DFT results

formula, space group, system, method, remark, result
Pt1 Se1 Te1, P3m1, -, DFT (PBEsol), doubtful: it relaxed to a cell whose proportions differ from the given one's by over 8%, "ρab (phonon-limited, 300 K) 20.56 μΩ·cm; c-axis resistivity due to electron-phonon scattering at 300 K 25.36 μΩ·cm; λ 0.291; mean free path le of conduction electrons at 300 K 9.993 nm"
Hg1 Mg1 Te3 Zn1, Pmm2, -, PET-OMat-S (machine-learned potential), -, "Hill shear modulus 14.99 GPa; Hill Young's modulus EH 39.53 GPa; isotropic Poisson ratio (VRH) 0.318; speed of sound (longitudinal, polycrystalline) 3.182 km s⁻¹; transverse wave speed cT in a polycrystalline solid 1.643 km s⁻¹; ΘD (elastic) 169.8 K"
ScZrRuCo, P4mm, +1.2% biaxial strain in the (100) plane, DFT (r2SCAN), -, average volume per atom 16.5 Å3/atom
Ca6 O8 Pt1, Fm-3m, -, LDA+U, -, computed band-gap energy 1.84 eV
Cu2 Se3 Si1, Imm2, at 0.5 GPa, DFT (PBEsol), -, DOS near EF (about ±0.2 eV) 0.105 states/eV per atom
F1 H3 K2 Mg1, Immm, at 4.5 GPa, DFT (PBEsol), without LO-TO splitting, top zone-centre optical mode 1473 cm⁻¹
Ag1 As1 Cu2 O4, I-42m, -, DFT (r2SCAN), -, DOS near EF (about ±0.2 eV) 0.660 states/eV per atom
F1 H2 Li3, Immm, -, DFT (r2SCAN), -, heat of formation -1.35 eV atom⁻¹
P1 S3 Tl3, R3m, -, PET-OMat-S (machine-learned potential), -, heat of formation -0.34 eV atom⁻¹
Mo2TaVC4, R-3m, -, DFT (r2SCAN), -, "ρ_calc 9.599 g/cm^3; nearest-neighbor distance averaged over all atoms 2.159 Å; lattice parameter along the a axis 3.072 Å; cell parameter along the c axis 29.96 Å; ⟨dNN⟩ (Mo site, 6-fold coordination) 2.187 Å"
anatase-type ZrO2, -, -, rigid-ion Morse (force field), -, structural energy difference relative to the P21/c form 43.11 meV/atom
Pt3Mg, Cmmm, -, DFT (PBEsol), -, B0 215 GPa
HgP2, Pna21, -, DFT (PBEsol), doubtful, average electron effective mass 0.23 m0
Bi1 H1 Te1, P-1, -, DFT (LDA), -, average volume per atom 27.2 Å3/atom
Ga3AlN3As, P3m1, +1.2% shear strain between [1-100] and [11-20], PET-OMat-S (machine-learned potential), -, energy difference ΔE with respect to the unstrained lattice 0.352 meV/atom; shear component of the stress tensor 0.673 GPa
Hf3 S8 Sr2, C2/m, -, DFT (r2SCAN), -, lattice parameter along the a axis 14.33 Å; unit-cell parameter b 7.571 Å; cell parameter along the c axis 6.475 Å; ρ_calc 4.827 g/cm^3; nearest-neighbor distance averaged over all atoms 2.581 Å; β (conventional cell) 108.7 deg